Compound  Space group  Method  Formation energy [eV/atom]
CoAsS  P213  MACE-MPA-0 (machine-learned potential)  -0.4